DFT results

r2SCAN+rVV10 predicts that the reaction O-Al(OiPr)2* + H2O → O-Al(OH)(OiPr)* + iPrOH (co-reactant's ligand exchange; following O-H* + Al(OiPr)3 → O-Al(OiPr)2* + iPrOH; the grafted Al is bonded to one O and one OH of the surface) on OH-terminated α-cristobalite SiO2(101) with 4.9 OH nm⁻² as single silanols (1.63 nm² surface cell) has a ΔE_ZPE for the forward barrier from the adsorbed state of -0.10 eV, a ΔZPE (separated reactants → transition state) of -0.02 eV, a zero-point correction to the adsorption energy of the unreacted molecule of 0.08 eV and a ZPE correction to the reaction energy from separated reactants to separated products of 0.07 eV.
r²SCAN predicts that an O atom (bonded to 3 In and 1 Zn; 2.80 Å from the defect) at an O vacancy holding one H (charge -1; as H on metal; the missing O was bonded to 4 In; nearest metals In at 2.0 Å, In at 2.5 Å, In at 2.5 Å, Ga at 2.7 Å and In at 3.2 Å) in amorphous In-Ga-Zn oxide (In:Ga:Zn = 10:1:1) (remark: such values missed their lab check; a learned potential made the glass; it may ionize in a larger cell; metals trap two of the electrons, and in HSE06 such forms are almost never as stable as charge +1; includes a lasting rearrangement of the glass) has an oxygen-17 quadrupolar coupling C_Q of -2.87 MHz and a η (EFG) of 0.79.